DFT results

Task: estimate the PBEsol result for NiAgCuAl (space group F-43m).
Answer: E_f -0.1 eV/atom

Q: What does PET-OMat-S (machine-learned potential) give for Pb3ZrNb2O9 (space group P4/mmm) (+2% biaxial strain in the (001) plane)?
A: The cell volume per atom is 15 Å³ per atom.

Q: What does PBE+D3(BJ) give for ordered SnS1.75Se0.25 (space group Cm) (+2% [001] uniaxial strain, lateral dimensions fixed)?
A: The energy relative to the unstrained structure is 3.265 meV atom⁻¹ and the uniaxial tensile stress (negative in compression) is 2.309 GPa.

Q: What does r²SCAN give for ordered Ba0.5Sr0.5Hf0.5Ti0.5O3 (space group Pmmm) ((100)-plane biaxial strain: +2%, cell clamped out of plane)?
A: The electron effective mass is 0.76 m0.

Task: estimate the MACE-MPA-0 (machine-learned potential) result for zuktamrurite (iron diphosphide) (+1.5% biaxial strain parallel to (001)).
Answer: energy relative to the unstrained structure 7.741 meV atom⁻¹ and half-trace of the in-plane stress tensor (compression negative) 6.429 GPa

Q: What does PBEsol give for BaCaHfZrO6 (space group I-4) (-1% biaxial strain in the (100) plane)?
A: The cell volume per atom is 13 Å³ per atom.

Q: What does SevenNet-l3i5 (machine-learned potential) give for ordered Mg0.25Cd0.25Zn0.5O (space group P3m1) (+1.5% biaxial strain parallel to (11-20))?
A: The energy relative to the unstrained structure is 3.114 meV atom⁻¹ and the half-trace of the in-plane stress tensor (compression negative) is 2.530 GPa.

Q: What does PBEsol give for PbFCl-type neodymium oxychloride (constrained to the NdOBr lattice)?
A: The mean distance to the closest neighbouring atom is 2.584 Å and the average Cl-site bond length (18 nearest neighbors) is 3.520 Å.